monoclinic Cs2NaCoF6 (C2/m, monoclinic) by r2SCAN+U shifted to the HSE06 gap -> static index of refraction (electronic only) 1.54, electronic dielectric constant 2.36, real refractive index (589 nm) 1.55, zero-frequency electronic birefringence Δn(0) 0.008, birefringence Δn at 589 nm 0.009, Abbe's number 46
hexagonal Rb2K3CuAs2 (P6_3/mmc, hexagonal) by r2SCAN+rVV10 shifted to the HSE06 gap -> static index of refraction (electronic only) 2.43, electronic dielectric constant 5.88, real refractive index (589 nm) 3.19, zero-frequency electronic birefringence Δn(0) 0.463, birefringence Δn at 589 nm 1.307, absorption threshold for vertical transitions at α = 1 μm⁻¹ 1.55 eV